Computed values

Task: estimate the DFT (PBEsol) result for Y2PtZn in P4/mmm (+1% biaxial strain in the (001) plane, other dimensions held).
Answer: density of states within about 0.2 eV of the Fermi energy 0.601 states/eV per atom, avg. Fermi velocity vF 4.695 10⁵ m/s, strain-induced change in total energy 2.700 meV/atom and avg. in-plane stress (+ = tension) 2.083 GPa

Task: estimate the DFT (PBE) result for BiMnO₃ in R3m, No. 160.
Answer: density of states within about 0.2 eV of the Fermi energy 0.131 states/eV per atom, spin polarization near the Fermi level 99.99 % and maximum atom-resolved spin moment 3.681 Bohr magnetons
As measured, BiMnO3 (monoclinic perovskite, C2) has an ordered moment of 3.2 μB (for Mn, 20 K, neutron powder diffraction).